Calculated properties

According to r2SCAN+rVV10 with HSE06 band edges, the 2D heterostructure Bi$_2$Te$_3$/In2Se3-oct has an electron barrier from the lower sheet into the upper of 0.123 eV. At the r2SCAN+rVV10 with HSE06 band edges level, the 2D heterostructure BiBrTe/BiOBr shows an electron barrier from the lower sheet into the upper of 0.301 eV. At the r2SCAN+rVV10 with HSE06 band edges level, the 2D heterostructure PbI$_2$/MoO$_3$ (remark: unreliable, as it has next to no gap) shows an electron barrier from the lower sheet into the upper of 1.883 eV. At the r2SCAN+rVV10 with HSE06 band edges level, the 2D heterostructure GeBi$_2$Te$_4$/Sb$_2$Te$_2$Se shows an electron barrier from the lower sheet into the upper of -0.361 eV. According to r2SCAN+rVV10 with HSE06 band edges, the 2D heterostructure HfS$_3$/BiOI has an electron barrier from the lower sheet into the upper of 0.222 eV. According to r2SCAN+rVV10 with HSE06 band edges, the 2D heterostructure CdI$_2$/PbI$_2$ has an electron barrier from the lower sheet into the upper of 0.776 eV.